Computed values

NO adsorbate on a distorted, bare cubic TaN(100) slab, 0.65 intact molecules per nm²
functional: r2SCAN+rVV10
remark: the program warned about an electronic state; the thin slab distorts; the surface is metastable, as it has a lower form; a bond of the surface opens
shortest O-Ta bond length between adsorbate and surface: 1.99 Å
shortest N-Ta bond length between adsorbate and surface: 1.83 Å
largest change in nitrogen-oxygen bond length on adsorption: 0.217 Å